First-principles data

compound & case & theory & remark & initial-state part of the W 4f shift (relative to the mean line inside the monolayer WS2 without the defect) [eV] & final-state (screening) part of the W 4f shift (relative to the mean line inside the monolayer WS2 without the defect) [eV] \\
\hline
single-layer WS2 with an amorphous HfO2 overlayer & W atom (bonded to 5 S at 2.37 to 2.42 Å; 2.4 Å from the defect's centre; 3.0 Å into the monolayer WS2 from the other interface) at an S vacancy (charge -1; spin moment 1 μB; 1.5 Å into the monolayer WS2 from the interface) in a stack & PBEsol ΔSCF on HSE06+D3(BJ) geometries & atoms' shifts narrowly missed their lab check; one small model of the interface & -0.72 & -0.07 \\